DFT results

- L10 PdZn, uniaxial ε_[001] = +1.6%, ε⊥ = 0: PET-MAD-S 1.6 (machine-learned potential) (remark: without LO-TO splitting) maximum zone-center phonon frequency (no LO-TO splitting) 191 1/cm
- Pt1 S4 Zr1, free-standing 2D crystal, uniaxial strain of +0.8% parallel to the shortest primitive vector: GFN1-xTB (tight binding) elastic strain energy 0.408 meV per atom, uniaxial stress (tension positive) 0.433 N/m
- Hf1 Te2 (P3̄m1): r2SCAN+rVV10 N(E) within ~0.2 eV of EF 0.230 states/eV per atom, mean carrier speed at the Fermi energy 4.757 10⁵ m/s
- O4 Si1 Sn1 (P2), uniaxial strain ε = -1.5% along [010]: DFT-PBEsol electron band mass 0.46 mₑ